Compound  Space group  Functional  Remark  Electron effective mass m* [mₑ]
Ba5SSe4  Immm  DFT (PBEsol)  doubtful  0.41
Hf2CN4  P-3m1  r2SCAN meta-GGA  -  0.91
Sn2Ge3Si3  Amm2  HISS  -  0.12
Hf4Ni4AlGaSb2  I-4  r2SCAN meta-GGA  doubtful  0.58
AgCuAl2S4  I-4  r2SCAN meta-GGA  -  0.24
K2MgZnAs2  P-4m2  LDA+SOC  -  0.08
AgCd2GaO4  Pmn21  r2SCAN+D4  -  0.18
Ag2CdSiTe4  I-42m  DFT (PBEsol)  doubtful: the gap is so narrow that the bands may be inverted  0.04
CaSnAs2  I-42d  DFT (PBEsol)  -  0.12
Zn2ScGa3O8  R-3m  r2SCAN meta-GGA  -  0.28
Bi3SbTe4Br4  Cm  HSE06+D3(BJ)  -  0.42
HfZrTiTeS5  P1  r2SCAN+D3(BJ)  doubtful  0.68
Rb2NaTa3O9  P-3m1  r2SCAN-L  -  0.43
LiYTe2  P3m1  TM  -  0.61
RbLiMgS2  I-4m2  DFT (PBEsol)  -  0.28
CaCu2Se2  P-3m1  OFR2  -  0.13
InGaBP3  Imm2  optB88-vdW  -  0.35
Na5BiF8  C2/m  SOGGA11  doubtful  1.13
AuRhO2  R-3m  mBJ  -  0.61
Rb4Au4Se2TeS  Imm2  r2SCAN meta-GGA  -  0.43
Sn3SeS5  R3  rVV10  -  0.36
Pb3CdSnS5  R3m  r2SCAN+rVV10  doubtful  0.27
Sr3PBr3  Pm-3m  r2SCAN meta-GGA  -  0.42
CsLiMgS2  C2/m  r2SCAN+rVV10  -  0.38
Ca4AsPF2  Pmm2  DFT (PBEsol)  -  0.28
Mg4P6As12S  I-43m  HSE06 hybrid DFT  -  0.84
BiGaO2S  P4mm  r2SCAN meta-GGA  -  0.31
BeMg3Te3S  Cm  vdW-DF3-opt2  -  0.25
YAuOSe  P4/nmm  DFT (PBEsol)  -  0.13
LaY3TeSe3At4  Cm  rVV10  doubtful  1.28
CsAuO2  C2/m  mBJ  doubtful  1.83
AlBN2  P-4m2  r2SCAN meta-GGA  -  0.40